Simulation summary

formula & space group & system & method & result \\
\hline
BaSi$_6$N$_8$ & Imm2, no. 44 & C$_{N}$ defect (site 1 of 3), 6.25% C-doped & r2SCAN & lattice constant a 7.972 Å; b lattice parameter 9.357 Å; cell parameter along the c axis 4.874 Å; doped-site bond distance d$_{avg}$, averaged over the 3 nearest neighbours 1.816 Å; relative change in volume per atom 1.212 % \\
GeSiN$_2$O & Cm, no. 8 & F$_{O}$ defect (next to 2 Si), on 1 of 6 sublattice sites & PBEsol & lattice constant a 5.671 Å; b lattice parameter 9.171 Å; cell parameter along the c axis 5.021 Å; doped-site bond distance d$_{avg}$, averaged over the 2 nearest neighbours 1.820 Å; relative change in volume per atom 1.860 % \\